Simulation summary

Calculations on Ca₄AsSe₂Cl (#139) with r²SCAN+D3(BJ) yield a mean clamped-ion dielectric constant of 5.412 and a static refractive index n(0) averaged over directions of 2.326.

With r2SCAN, we obtain for ordered CuInS₀.₅TeSe₀.₅ (#1) an E_form of -0.5 eV/atom.

Calculations on Mg₆SnAl (#123) (keeping the Mg₆GaAl lattice) with r2SCAN yield an electrical resistivity at 300 K of 7 micro-ohm cm.

Calculations on ordered Mg₀.₃₇₅Zn₀.₆₂₅S₀.₆₂₅Se₀.₃₇₅ (#156) with PBEsol yield an E_form of -1.0 eV/atom.

With AM05, we obtain for Ba₃Mg₃Pd₃Zn₂Cd (#8) (remark: doubtful: it includes the strain energy of another functional's geometry) a mixing energy relative to BaMgPdZn and BaMgPdCd in the R3m structure of 1.617 meV per atom.

With SevenNet-l3i5 (machine-learned potential), we obtain for SrMgAgSn₂ (#119) (under uniaxial strain of +3% in the [001] direction) a strain energy per atom of 2.736 meV per atom and a uniaxial normal stress (compression negative) of 1.076 GPa.

With PBEsol, we obtain for BiSbIn₂O₆ (#146) a B0 of 67 GPa.

Calculations on NaGeP (#160) with PBEsol on HSE06 bands + spin-orbit coupling yield a 300 K electron mobility averaged over x, y and z of 225.1 cm²/(V s), an electron mobility perpendicular to the c axis at 300 K of 275.9 cm²/(V s), an electron mobility along the c axis at 300 K of 123.6 cm²/(V s), a hole mobility at 300 K averaged over x, y and z of 34.76 cm²/(V s), a μh (⊥ c, 300 K) of 5.381 cm²/(V s) and a μh (∥ c, 300 K) of 93.52 cm²/(V s).

With r2SCAN, we obtain for LuTiSbO₆ (#149) a mass per unit volume of 6.698 g/cm³, a mean distance to the closest neighbouring atom of 2.001 Å, a unit cell dimension a of 5.151 Å, a lattice constant c of 4.754 Å and a mean distance between the titanium site and the 6 closest atoms of 1.968 Å.

Calculations on ordered W₀.₅Mo₀.₅Rh (#123) with PBEsol yield a unit cell dimension a of 2.721 Å, a lattice constant c of 7.763 Å, a mass per unit volume of 14.03 g/cm³ and a mean distance to the closest neighbouring atom of 2.721 Å.

Calculations on Rb₂BeO₂ (#72) with PBEsol (remark: without LO-TO splitting) yield a maximum zone-center phonon frequency (no LO-TO splitting) of 777 1/cm.

Calculations on MgZn3Te4 (P-43m) with PET-MAD-S 1.6 (machine-learned potential) yield an E_form of -0.7 eV/atom.